First-principles data

We ran r2SCAN on an In atom (bonded to 6 O; 3.49 Å from the defect) at an O vacancy (charge 0; the missing O was bonded to 2 In and 2 Zn; nearest metals In at 1.5 Å, Zn at 1.9 Å, In at 2.6 Å, Zn at 3.0 Å and Zn at 3.0 Å) in amorphous In-Zn oxide (In:Zn = 1:2) (remark: not checked against measurements; a learned potential made the glass; with the core hole its sign may differ) and found that its initial-state In 1s binding-energy shift (relative to its element's mean in the defect-free film) is -0.08 eV and its initial-state In 1s binding-energy shift (relative to the same atom without the defect) is -0.34 eV.
When the aqueous cleavage of the B-O bond of [BF3-OH]⁻ by HF (3 further explicit waters, etchant at 1 mol/L, direct path with no adduct) is calculated with ωB97M-V/SMD//B3LYP-D4 (remark: this method missed its lab check), the gas-phase electronic part of the Gibbs energy barrier at 25 °C is 67.0 kJ/mol, the continuum solvation part of the Gibbs energy barrier at 25 °C is 12.5 kJ/mol, the zero-point part of the Gibbs energy barrier at 25 °C is -4.6 kJ/mol, the thermal enthalpy part of the Gibbs energy barrier at 25 °C is 11.2 kJ/mol and the entropic (-TΔS) part of the Gibbs energy barrier at 25 °C is 20.6 kJ/mol.
We ran ωB97M-V/SMD//B3LYP-D4 on aqueous-phase scission of the germanium–silicon bond in GeHF2-SiH3 (a molecular model for SiGe) by the OH⁻ ion (associative pathway, 3 additional explicit waters, etchant concentration 1 mol/L) (remark: this method missed its lab check; no saddle was found, so a constrained structure stands in for it; in ωB97M-V/SMD it lies below a neighboring minimum, so is no barrier from that side) and found that its Gibbs energy of the first transition state relative to the separated reactants (Ge-O forms, 25 °C) is 30.6 kJ/mol.
We ran HSE06 on the (O_C + O_i) complex in 4H-silicon carbide (4H polytype, charge +1, spin 1/2, on the hexagonal site of C, about Cs symmetry, nucleus: O with 3 Si at 1.75 to 1.80 Å, part of the defect, 2.75 Å from the atom with the most spin) (remark: this charge is never the stable one) and found that its isotropic ¹⁷O hyperfine coupling a is -112 MHz, its axial ¹⁷O hyperfine coupling b (A∥ = a + 2b) is -6.77 MHz, its quadrupole coupling eQVzz/h of ¹⁷O is 6.98 MHz, its field-gradient asymmetry η is 0.12, its net spin on the atom (in its Voronoi cell) is 0.087 electrons and its net s spin on the atom (in its PAW sphere) is 0.012 electrons.
When the band of the Hf-Cl stretch of Cl bonded to Hf (one mode per cell) at the reacting site after the step HfCl4 → HfCl3* + Cl* on clean monoclinic HfO2(-111) surface (A_cell = 1.3 nm²) is calculated with rev-vdW-DF2 (remark: not checked against measurements; the product may have lower forms), the infrared intensity (per cell, field normal to the surface) is 30 km/mol.
We ran PBEsol on r2SCAN geometries on one impact of a neutral 25 eV Ar atom on clean Si(100)-p(2×2) (buckled dimers) + 10.2 Cl/nm² (incident along the normal, aimed at a point 0.1 Å from the highest Si atom, on a line that passes 1.85 Å from Cl 1.0 Å above the top and 0.10 Å from Si at the top, slab at 0 K) (remark: not checked against measurements; one trajectory, not a mean) and found that its lasting energy change (of the relaxed slab and whatever left it, at rest, over the untouched slab and the free projectile) is 1.53 eV.
We ran scalar-relativistic r2SCAN on a neutral Na atom interacting with a neutral Se atom in vacuum (lowest-lying state found, taken as positive with the positive pole at Se) and found that its dipole moment (1.8 Å apart) is -6.21 D, its dipole moment (2 Å apart) is -6.80 D and its dipole moment (2.2 Å apart) is -7.18 D.
We ran r2SCAN on an O atom (bonded to 3 In; to 2 In and 2 Zn without the defect; 2.15 Å from the defect) at an O vacancy (charge +2; the missing O was bonded to 2 In and 1 Zn; nearest metals In at 2.0 Å, In at 2.1 Å, Zn at 2.8 Å, Zn at 3.3 Å and Zn at 3.5 Å) in non-crystalline In-Zn oxide of metal composition In:Zn = 1:1 (remark: not checked against measurements; a learned potential made the glass; without the cell's charged background, about 0.2 eV higher per unit of positive charge; with the core hole its sign may differ) and found that its initial-state O 1s binding-energy shift (relative to its element's mean in the defect-free film) is 0.01 eV and its initial-state O 1s binding-energy shift (relative to the same atom without the defect) is 0.24 eV.
When the Σ3 [1-10] asymmetric tilt grain boundary joining the (55-1) and (117) planes in rocksalt HfN is calculated with r2SCAN (remark: not checked against measurements; the cut leaves faces that lie above the crystal's plain ones), the work of separation is 3.71 J/m².
We ran LAK on r2SCAN geometries on a Zn atom (neighbours O at 1.86, 1.87, 2.13 and 2.16 Å; nearest metal In at 2.87 Å; 2.88 Å from the defect) at an O vacancy holding two H (charge +1; as two H on metals; the missing O was bonded to 1 Ga and 2 Zn; nearest metals Zn at 1.7 Å, Zn at 2.6 Å, Ga at 3.5 Å, Zn at 3.5 Å and Zn at 3.5 Å) in amorphous-phase InGaZnO4 (remark: a learned potential made the glass; the isotropic part lacks core polarization; this form is never the stable one in HSE06) and found that its isotropic ⁶⁷Zn hyperfine coupling is -5.3 MHz, its principal ⁶⁷Zn hyperfine value (smallest in size) is -4.5 MHz, its principal ⁶⁷Zn hyperfine value (middle in size) is -5.0 MHz and its principal ⁶⁷Zn hyperfine value (largest in size) is -6.5 MHz.
When tungsten at the coincidence-site-lattice interface between ruthenium (0001) and titanium (0001) (substituting on the most compressed Ru site, one solute atom per 1.01 nm², matched at 16:13 surface cells, rotated by 13.9°, Ti strained by 2.2% and 2.2%) is calculated with r2SCAN (remark: not checked against measurements; an idealized interface, with no sites tried inside the Ti), the segregation energy from a substitutional site in bulk Ru (negative if bound) is 0.05 eV.
We ran r2SCAN+rVV10 on polar orthorhombic (Pca21) HfO2 with Y on 6.25% of the cation sites and compensating vacancies on 1.56% of the O sites ((001) film at +2% biaxial strain, one quasi-random Hf30Y2O63 cell) (remark: not checked against measurements) and found that its mean static permittivity (at fixed strain) is 23.3, its static permittivity normal to the film (at fixed strain) is 24.0, its mean optical permittivity is 4.65, its static permittivity along the long axis a (at fixed strain) is 20.0, its static permittivity along b (at fixed strain) is 25.9 and its static permittivity along the polar axis c (at fixed strain) is 24.0.
We ran r2SCAN+rVV10 on rescaled rev-vdW-DF2 geometries on Si-terminated MnP-type RhSi(011) with one Si atom replaced by Ga at a depth of 2.6 Å (lattice constants ordered b < a < c) (remark: the same calculation in rev-vdW-DF2 missed its lab check on pure metals) and found that its substitution energy (Ga taken from gaseous GaH3 minus 3/2 H2, Si returned to solid Si) is -0.84 eV and its segregation energy (from the like site 4.2 Å deep, negative if this site is favored) is 0.00 eV.
When Co on Si's site in TaSi2 (P6222) (rich limits set by the pure elements or spontaneous vacancies, ignoring other compounds) is calculated with RPBE on r2SCAN geometries (remark: not checked against measurements), the solution energy (Ta-rich, Co from bulk Co) is 0.14 eV and the solution energy (Si-rich, Co from bulk Co) is 0.81 eV.
We ran ωB97M-V without VV10//ωB97X-D3(BJ) on gaseous MoO2F2 (name: difluorodioxomolybdenum) (remark: not checked against measurements) and found that its mean static electronic polarizability is 6.16 Å³.
When the reaction Ta(NtBu)(NMe2)3 → Ta(NtBu)(NMe2)2* + NMe2* (Ta(NtBu)(NMe2)3 = (tert-butylimido)tris(dimethylamido)tantalum) on bare W(110) surface (slab cell with a surface area of 1.13 nm²) is calculated with optB88-vdW//r2SCAN+rVV10 (remark: r2SCAN+rVV10 missed its lab check on barriers), the activation barrier (from the adsorbed state) is 0.29 eV and the transition-state energy (relative to the separated reactants) is -3.71 eV.
When a neutral N atom interacting with a neutral Nb atom in vacuum (state: lowest found, ratio: interaction energy / unscreened nuclear repulsion energy) is calculated with scalar-relativistic r2SCAN (remark: not checked against measurements), the screening function (1 Å apart) is 0.00794, the screening function (1.1 Å apart) is 0.00422, the screening function (1.2 Å apart) is 0.00169, the screening function (1.3 Å apart) is -2.24e-05, the screening function (1.4 Å apart) is -0.00117 and the screening function (1.5 Å apart) is -0.00188.
We ran ωB97M-V/SMD//B3LYP-D4 on aqueous-phase scission of the silicon–oxygen bond in Si(OSiH3)F2-OSiH3 (a molecular model for SiO2) by the H2PO4⁻ ion (explicit solvation by 3 further H2O, 1 mol/L etchant, second pathway other than the lowest identified, proceeding associatively) (remark: this method missed its lab check) and found that its Gibbs energy barrier at 25 °C (largest rise from the reactants or any minimum reached first) is 44.6 kJ/mol.
We ran rev-vdW-DF2 on a parallel bilayer of CdI2-type ZnCl2 on H-MoTe2 in AbA CaB stacking (bottom-up stacking notation, uppercase anions, strained into a commensurate 1×1 cell) (remark: not checked against measurements) and found that its valence band maximum relative to the vacuum above is -4.950 eV and its conduction band minimum relative to the vacuum above is -3.831 eV.
When butanethiol adsorbed on OH/H2O-terminated GaN(0001), with OH on 3/4 and H2O on 1/4 of the topmost Ga atoms (slab cell with a surface area of 1.05 nm²) is calculated with transition-state theory on r2SCAN+rVV10 (remark: not checked against measurements; the polar slab has an unscreened field; the slab has a lower form), the Arrhenius activation energy of molecular desorption (250 °C) is 0.55 eV, the log10 of the prefactor of molecular desorption in s⁻¹ (250 °C) is 17.3, the log10 of the rate constant of molecular desorption in s⁻¹ (150 °C) is 10.8, the log10 of the rate constant of molecular desorption in s⁻¹ (250 °C) is 12.1 and the log10 of the rate constant of molecular desorption in s⁻¹ (350 °C) is 12.9.
We ran optB88-vdW//rev-vdW-DF2 on CH3CH2CH2(ads) → CH3CH2CH(ads) + H(ads) on Si-terminated C54-phase TiSi2(111) (remark: not checked against measurements) and found that its reaction energy (each species adsorbed separately) is 0.36 eV.
When S substituting for Ru at the Σ3 (112)[1-10] symmetric tilt grain boundary in CsCl-type RuAl (solute concentration per unit boundary area: 4.59 nm⁻²) is calculated with r2SCAN + Landauer transport (remark: this method missed its lab check on pure metals' clean boundaries; the solute changed the boundary's structure; may not be converged), the specific resistance added to the clean boundary's is 1.43 fΩ m², the specific resistance is 2.08 fΩ m², the mean electron reflection probability is 74.0 % and the Landauer conductance per area is 0.3551 ×10¹⁵ S/m².
We ran PBEsol on a rutile TiO2/ZrO2 (100) superlattice (layers 1 and 3 cation planes thick, unstressed P2 cell, in the ideal rutile frame) (remark: the same calculation in r2SCAN+rVV10 missed its lab check; the cell is polar, so this may be a frozen ferroelectric's response; undoped rutile TiO2 comes out much too soft) and found that its soft-mode frequency along a is 182 cm-1, its soft-mode frequency along b is 151 cm-1, its soft-mode frequency along c is 161 cm-1, its soft-mode share of the ionic permittivity along a is 0.25, its soft-mode share of the ionic permittivity along b is 0.17 and its soft-mode share of the ionic permittivity along c is 0.10.
When the gas-phase reaction SiHMe(OEt)2 → SiH2Me(OEt) + MeCHO is calculated with ωB97M(2)//PBE0-D3(BJ) (remark: not checked against measurements), the activation enthalpy at 298 K (one step) is 279.6 kJ/mol.